Crystal & Space group & System & Functional & Remark & Result & experimental value \\
\hline
Ca3TbAlTi3O12 & Ibca, #73 & - & B3LYP & 4f moments left out & net moment 0.00 μB/atom & - \\
YCo3Si & I4mm & - & r2SCAN & - & net moment 0.00 μB/atom & - \\
Y2NiSnSe6 & P1, #1 & - & r2SCAN+rVV10 & the magnetic order is undecided & largest atomic moment 1.04 μB; magnetisation 0.02 T; size of the spin polarisation at Fermi level 21 %; lead of parallel spins over the best other order 0.0 meV per magnetic atom & - \\
MoPO4 & Pnma & - & r2SCAN & - & bulk modulus 124 GPa & - \\
Sr4Y2(Se2)(P2Se6)Se4 & P1 & - & r2SCAN & - & energy of formation -1.56 eV/atom & - \\
Cd2MnO4 & Pbam & - & r2SCAN+U & not an altermagnet, but too close in energy to one to be ranked & spin polarisation of a current along its best direction 0.00 %; largest altermagnetic splitting 0.00 eV; mean altermagnetic splitting 0.000 eV & - \\
KTcAs & P4/nmm, #129 & - & r2SCAN & - & volume 29.1 Å³/atom & - \\
Ca3Ag4Si3 & Immm, #71 & - & r2SCAN & - & volume 21.3 Å³/atom & - \\
CuAlS2 & Pmc21 & - & r2SCAN & - & net moment 0.00 μB/atom & - \\
Cu3WO5 & Pc, #7 & - & r2SCAN+U & - & volume 13.3 Å³/atom & - \\
PbY2ZrO6 & R3 & - & r2SCANh & - & calculated least direct gap 4.42 eV; density 6.54 g/cm³; energy above competing phases 82 meV/atom & - \\
CuSi2 & Cmcm, #63 & - & r2SCAN & - & energy of formation 0.22 eV/atom & - \\
Bi2Po2S & R-3m, #166 & - & r2SCAN+D4 & - & calculated least direct gap 0.27 eV & - \\
FePdTe2 & Pc, #7 & - & r2SCAN & - & density 6.76 g/cm³; energy above competing phases 118 meV/atom; cohesive energy 3.46 eV/atom; states at Fermi level 0.40 per eV per atom & - \\
HfTa2O7 & Pnma, #62 & - & r2SCAN+rVV10 & - & calculated least direct gap 2.62 eV & - \\
(0 0 1)-oriented MnSeO3 surface & Pnma, #62 & - & r2SCAN+U & - & ionization energy 6.00 eV & - \\
Sc2O3 & Pnma, #62 & no spin & r2SCAN & - & energy of formation -3.78 eV/atom & Sc2O3 (Ia-3): formation enthalpy -455.4 kcal/mol, or -3.95 eV/atom (298 K) \\
Ti2O3 & I4_1/amd, #141 & - & r2SCAN+U & - & lead of the best altermagnetic order over the best other -7.0 meV per magnetic atom & - \\
(0 6 1)-oriented MnFe2 surface & Cmcm, #63 & - & r2SCAN & perhaps lowered by a distortion & surface energy 1.86 J/m2 & - \\
Na4Mn2Sc3RhO10 & P3m1, #156 & - & HSE06 & - & net moment 0.00 μB/atom & - \\
FeMoO4 & I4_1md, #109 & - & r2SCAN+U & - & gain of a spin spiral over the lowest collinear order 4.8 meV per magnetic atom; twist of the spin spiral 325 ° per nm; period of the spin spiral 11 Å; angle from collinear of the spiral's nearest spins that turn 60 ° & - \\
TaMnSi2 & Cmmm, #65 & - & r2SCAN & - & net moment 0.00 μB/atom & - \\
V3MoO6 & Ia-3, #206 & - & r2SCAN+U & - & volume 10.9 Å³/atom & - \\
Sr2ZnTl2Sn & P3m1, #156 & - & r2SCAN & - & density 7.31 g/cm³; energy above competing phases 53 meV/atom; cohesive energy 2.55 eV/atom; states at Fermi level 0.18 per eV per atom & - \\
MgBe2N2 & P-3m1, #164 & - & HSE06 & - & calculated least direct gap 6.56 eV & - \\
Sc3AlCrN5 & Cm, #8 & - & r2SCAN & - & net moment 0.01 μB/atom & - \\
ThZr3Ir4 & Pmm2, #25 & - & r2SCAN & - & calculated band gap 0.00 eV & - \\
Zr2VAl3 & R-3m, #166 & - & r2SCAN & - & largest atomic moment 2.08 μB; magnetisation 0.00 T; size of the spin polarisation at Fermi level 0.00 %; lead of parallel spins over the best other order -347 meV per magnetic atom & - \\
Ti5Si2C3 & R-3m & (10-11) surface & r2SCAN & - & surface energy 2.33 J/m2 & - \\
CsSrBr3 & Pnma & - & HSE06 & - & calculated band gap 5.75 eV & - \\
LaGa3O3 & R3m & - & r2SCAN & - & density 5.52 g/cm³; energy above competing phases 252 meV/atom; cohesive energy 4.86 eV/atom; states at Fermi level 0.10 per eV per atom & - \\
Cr3Ga & Pm-3n, #223 & j: 0.73, double counting: fixed, bands: pbesol, kelvin: 600 & PBEsol+DMFT at 600 K with J = 0.73 eV and a fixed double counting, paramagnetic & - & paramagnet's gap by DMFT 0.0 eV; mass enhancement by DMFT 2.08; electronic heat capacity coefficient γ by DMFT, per formula unit 17.5 mJ/(mol K²); paramagnet's largest lasting local moment along one axis by DMFT 0.93 μB; largest instantaneous local moment along one axis by DMFT 2.48 μB & - \\